First-principles data

Crystal & Symmetry & System & Method & Remark & Result \\
\hline
gaseous TaCl3(OiPr)⁻ & - & singlet, anion of: trichloro(isopropoxo)tantalum & ωB97X-D3(BJ) & - & largest Cl-Ta-O angle 177 degrees \\
bare C54-TiSi2(001) & - & C atom (bonded to 3 H and In; one of 2 alike) of intact adsorbed InMe3, coverage 0.64 per nm² & RPBE ΔSCF on r2SCAN+rVV10 geometries & not checked against measurements; the thin slab distorts; the surface is metastable, as it has a lower form; at best metastable, as a reacted form is lower & core-level C 1s binding-energy shift (relative to C bonded to 3 H and In in gaseous InMe3, after adding the adsorbate-free surface's work function) -2.16 eV \\
Si(100)-(2×1) with two H per dimer, one on each dimer atom & - & reaction Mo(MeCp)(CO)2(NO) → Mo(MeCp)(CO)(NO)* + CO (Mo(MeCp)(CO)2(NO) = dicarbonyl(methylcyclopentadienyl)(nitrosyl)molybdenum), 1.18 nm² surface unit cell, gas-phase pressure of 10 Pa & transition-state theory on HSE06-D3(BJ)//r2SCAN+rVV10 & r2SCAN+rVV10 missed its lab check on sticking probabilities & log10 of the net rate per site in s⁻¹, ignoring competing reactions (150 °C) -11.3; log10 of the net rate per site in s⁻¹, ignoring competing reactions (250 °C) -9.4; log10 of the net rate per site in s⁻¹, ignoring competing reactions (350 °C) -8.0; log10 of the net rate per site in s⁻¹, ignoring competing reactions (450 °C) -7.0 \\
the gas-phase oxidative addition CoCp(CO) + CH3OH → CoH(CH3O)Cp(CO) & - & - & PBE0-D3(BJ)//ωB97X-D3(BJ) & the same calculation in ωB97M-V missed its lab check on activation energies & activation enthalpy at 298 K (from separated reactants, triplet path) 134.0 kJ/mol \\
decomposition of chemisorbed or physisorbed PH$_{3}$ to surface-bound PH$_{2}$ and H on Co/Si-terminated CoSi(100) & - & - & harmonic transition-state theory on rev-vdW-DF2 & this method missed its lab check on barriers; the saddle is mainly another motion than the bond's breaking & log10 of the forward rate constant in s⁻¹ (200 °C) 4.2; log10 of the forward rate constant in s⁻¹ (300 °C) 5.7; log10 of the forward rate constant in s⁻¹ (400 °C) 6.7; log10 of the backward rate constant in s⁻¹ (300 °C, per site at unit coverages) 7.4; log10 of the reaction probability per collision from the gas (300 °C) 0.0 \\
gas-phase dissociative ionization e⁻ + TiCp(NH2)3 → Ti(NH2)3⁺ + Cp + 2 e⁻ & - & - & r2SCAN-D4//ωB97X-D3(BJ) & not checked against measurements & thermochemical threshold energy at 0 K 9.51 eV \\
GaInZnO$_{4}$ & R3m & vanadium substituting for Zn & r2SCAN with HSE06 band edges & less sure for a partly filled d or f shell; the host's gap may be too narrow; this method missed its lab check & transition level above valence band (+2/+1) 2.29 eV; transition level below conduction band (+2/+1) 0.74 eV \\
amorphous InGaZnO_x (In/Ga/Zn molar ratio 1/3/6) & - & O atom (neighbours Ga at 1.94 Å (which has 5 O), Zn at 1.95 Å (3 O), Zn at 2.05 Å (5 O), In at 2.23 Å (6 O); 3.09 Å from the defect) at an O vacancy (charge +1; the missing O was bonded to 1 Ga and 3 Zn; nearest metals Zn at 1.8 Å, Zn at 2.1 Å, Zn at 2.3 Å, Ga at 2.7 Å and Zn at 2.9 Å) & LAK on r2SCAN geometries & a learned potential made the glass; this form is never the stable one in HSE06 & net s spin on the atom (in its PAW sphere) 0.004 electrons; net p spin on the atom (in its PAW sphere) 0.048 electrons \\
the reaction CH3C(C)CHC(C)CH* → CH3C(C)CHC(C)C* + H* on Ru(0001) & - & - & r2SCAN+rVV10//rev-vdW-DF2 & not checked against measurements & reaction energy (each species adsorbed separately) -0.04 eV \\
thermal ALD of Mo3Si on Si-terminated Mo3Si(110) from Mo(C6H6)2, then Si3H8 & - & doses: 10 Pa for 2 s then 100 Pa for 10 s, with 5 s purges & a mean-field microkinetic model on optB88-vdW//rev-vdW-DF2 (worse than guessing on published processes) & this model missed its lab check; the model has no sink for the precursor's carbon, so any that stays limits growth; no growth of Mo3Si, with solid SiC favoured; that may be false, as this functional puts deposition too far uphill & net Mo growth per cycle (300 °C) 0.00 atoms/nm²; net Si growth per cycle (300 °C) 0.00 atoms/nm²; net Mo growth per cycle (400 °C) 0.00 atoms/nm²; net Si growth per cycle (400 °C) 0.00 atoms/nm² \\
epitaxial Ta strained to the in-plane lattice of Au(100) & - & - & rev-vdW-DF2 & the same calculation in r2SCAN+rVV10 missed its lab check on wetting; a layer relaxed to another structure in this method & energy per atom to add monolayer 2 from the unstrained bulk metal -0.40 eV; energy per atom to add monolayer 3 from the unstrained bulk metal 0.26 eV \\
the gas-phase ligand exchange Co(CH2CHCH2)(CO)3 + SiH2Cl2 → CoCl(CO)3 + SiH2ClCH2CHCH2 & - & - & ωB97M-V//ωB97X-D3(BJ) & not checked against measurements & reaction enthalpy at 298 K 2.4 kJ/mol; Gibbs energy of reaction at 100 °C and 1 bar -19.1 kJ/mol; Gibbs energy of reaction at 200 °C and 1 bar -24.0 kJ/mol; Gibbs energy of reaction at 300 °C and 1 bar -28.9 kJ/mol; Gibbs energy of reaction at 400 °C and 1 bar -33.6 kJ/mol \\
GaN & - & vacancy–Sn complex ($\mathrm{v_{Ga}}$–$\mathrm{Sn_{Ga}}$), total magnetization (μB): 2 for q = 0, 1 for q = -1 & HISS & from an extrapolated curve; such barriers missed their lab check, and real ones can be far lower & classical capture barrier from the configuration-coordinate curves (electron capture at charge 0) 0.59 eV; classical capture barrier from the configuration-coordinate curves (hole capture at charge -1) 0.73 eV \\
elementary reaction WCl$_{5}$* → WCl$_{4}$* + Cl* on Si-terminated WSi$_{2}$(112) (tetragonal phase) at a preadsorbed Si coverage of 14.5 nm⁻² & - & periodic surface cell of 1.24 square nanometres & harmonic transition-state theory on rev-vdW-DF2 & this method missed its lab check on clean surfaces' barriers; the surface itself rearranges; an adsorbed state may be short-lived; the search may have missed a lower arrangement of the layer & log10 of the backward rate constant in s⁻¹ (300 °C, per site at unit coverages) 3.7 \\
Ta & Im$\bar{3}$m & $\mathrm{Cu_{i}}$ migration & r2SCAN & not checked against measurements & solution energy at the highest saddle (against bulk Cu) 3.46 eV \\
gas-phase reaction GaMe2(OtBu) → GaMe2(OH) + Me2C=CH2 & - & - & transition-state theory on ωB97M-V//PBE0-D3(BJ) & not checked against measurements & log10 of the high-pressure rate constant in s⁻¹ (200 °C) -14.2; log10 of the high-pressure rate constant in s⁻¹ (300 °C) -9.3; log10 of the high-pressure rate constant in s⁻¹ (400 °C) -5.8 \\
hydroxylated α-Al2O3(0001), with 5.1 terminal OH and 5.1 bridging OH per nm² & - & reaction O-H* + HfCl4 → O-HfCl3* + HCl (first ligand exchange), computational cell spanning 1.37 nm^2 & r2SCAN+rVV10 & not checked against measurements; includes a rearrangement of the surface; other bonds change too & adsorption energy before reaction (negative if bound) -2.11 eV \\
wurtzite AlN (10$\bar{1}$0) slab model (space group P63mc, 6 cation layers, no substrate) & - & (2×1) surface cell of 31 Å², 3 H$_{2}$O adsorbed per side & r2SCAN+rVV10 & not checked against measurements & surface stress along the cell's 6.20 Å edge (positive if tensile) 1.69 N/m; surface stress perpendicular to the cell's 6.20 Å edge (positive if tensile) 1.68 N/m; magnitude of the shear surface stress along the cell's 6.20 Å edge 0.00 N/m \\
gaseous BiBr⁻ & - & anion of: bismuth monobromide & ωB97M-V//ωB97X-D3(BJ) & - & ground-state spin multiplicity 2 \\
Cu & Fm$\bar{3}$m & [111] compression with full transverse and shear relaxation & r2SCAN & past the first instability in r2SCAN & lowest phonon frequency (over a small supercell's wavevectors without the translations, negative if imaginary, at 14% compressive strain) 0.26 THz \\
Ir(111) (clean surface) & - & Cl atom (in Cl3Hf; bonded to Hf, and to Ir of the surface) of the adsorbed product of the step HfCl4 → HfCl3* + Cl*, adsorbed at an areal density of 0.98/nm² & r2SCAN ΔSCF on r2SCAN+rVV10 geometries & its lab check passed, but had no case like this; the product may have lower forms & core-level Cl 2p3/2 binding energy (from the Fermi level, calibrated to one measured line) 198.69 eV \\
the gas-phase dissociative ionization e⁻ + NiI(NH2) → NiI⁺ + NH2 + 2 e⁻ & - & - & r2SCAN-D4//ωB97X-D3(BJ) & not checked against measurements; a ground state's spin is unsure & thermochemical threshold energy at 0 K 11.34 eV \\
fluorinated m-HfO$_{2}$($\bar{1}$11) with 18.3 F/nm² & - & ligand transfer F* + NbCl5 → Cl* + NbFCl4, which hands Cl to a top Hf atom (originally bonded to 5 F and 3 O), in-plane supercell area: 1.31 nm2 & HSE06-D3(BJ)//r2SCAN+rVV10 & not checked against measurements; the product has a lower form; the starting site has a lower form; the surface is metastable, as it has a lower form & reaction energy (from the separated reactants to the separated products) 0.46 eV; desorption energy of the gaseous product 1.62 eV \\
HfSiO$_{4}$ & I4$_{1}$/amd & Si vacancy defect, charge -2, spin 1, about C2 symmetry, nucleus: O with 2 Hf at 1.93 to 1.98 Å, 2.58 Å from the atom with the most spin, mean of 2 alike & PBEsol on HSE06 geometries & this charge is never the stable one & isotropic ¹⁷O hyperfine coupling a -10.6 MHz; axial ¹⁷O hyperfine coupling b (A∥ = a + 2b) -5.74 MHz; quadrupole coupling eQVzz/h of ¹⁷O 1.00 MHz; net spin on the atom (in its Voronoi cell) 0.099 electrons \\
hcp Ru(0001) / Pnma Rh2Si(010) junction & - & bottom-to-top order, 12:2 surface-cell match, maximum strain 2.4%, 3° twist between close-packed rows of successive crystals & r2SCAN + Landauer transport & this method missed its lab check on sharp joins of pure metals; an idealized interface & specific resistance 2.00 fΩ m²; mean electron reflection probability (incident from the lower Ru) 81.9 %; mean electron reflection probability (incident from the upper Rh2Si) 38.1 %; Landauer conductance per area 0.3001 ×10¹⁵ S/m² \\
polar o-ZrO$_{2}$ with 6.25% of the cations replaced by Sc and 1.56% of the O sites left vacant as compensation & - & σ = 0, Zr$_{30}$Sc$_{2}$O$_{63}$ SQS (one configuration), monodomain, direction 1 = longest axis, direction 3 = +P defined from the fluorite structure & r2SCAN+rVV10 & not checked against measurements & elastic constant C11 363 GPa; elastic constant C22 380 GPa; elastic constant C33 379 GPa; elastic constant C23 127 GPa; elastic constant C13 111 GPa; elastic constant C12 145 GPa \\
interstitial H in a stack of monoclinic HfO2(010) between W(110) electrodes with 5.6 more O per nm² & - & 1.3 Å from the outermost electrode layer at interface 1, areal density 9.4×10¹³ cm⁻² & HSE06 & one site in one model & number of Bader electrons that the electrode gains from the defect -0.48; Bader charge of the H atom -0.50 e \\
gas-phase dissociative electron attachment e⁻ + SiF2(OMe) → SiF(OMe)⁻ + F & - & - & PBE0-D3(BJ)//ωB97X-D3(BJ) & not checked against measurements & thermochemical threshold energy at 0 K 4.37 eV \\
Si–Ge bond oxidation by aqueous H$_{2}$O$_{2}$/NH$_{3}$ in the SiH$_{2}$(GeH$_{3}$)-GeH$_{3}$ cluster model of SiGe & - & 3 further explicit waters, etchant at 1 mol/L, its parts already together, an alternative to the lowest path found, one-step oxidation & r2SCAN-D4/SMD//B3LYP-D4 & this method missed its lab check; ωB97M-V's barriers for Ge and SiGe are far above those from measured etch rates & Gibbs energy barrier at 25 °C (largest rise from the reactants or any minimum reached first) 56.4 kJ/mol \\
one Na atom on free-standing pristine monolayer 1T-SnS2 & - & - & HSE06+rVV10 on r2SCAN+rVV10 geometries & not checked against measurements & barrier to pass through the sheet from where it lands 4.01 eV \\
bilayer α-In$_{2}$Se$_{3}$ with oppositely polarized layers (tetrahedral sides outward) in AbBcA BaCcB registry & - & stacking written from the bottom layer up, anion sites capitalized, field D/ε0 applied normal to the layers, positive toward the top, no relaxation in the field, top vacuum referenced to bottom vacuum after subtracting the applied potential ramp & LDA & not checked against measurements & electrostatic potential step at 2 V/nm 3478.0 mV \\
(101)-oriented α-cristobalite SiO$_{2}$ with 4.9 × 10¹⁴ single ≡Si-OH groups per cm² & - & ordered monolayer of the silanetriol C11H26O3Si (O-H* + R-Si(OH)3 → O-Si(OH)2R* + H2O, R = undecyl), 2.45 molecules/nm², 1 per cell & r2SCAN+rVV10 on rev-vdW-DF2 geometries & this kind of calculation missed its lab check; such changes were mostly too negative; the silanes aren't cross-linked & change in work function on coating (the step in the vacuum level, with no band bending) 0.00 eV \\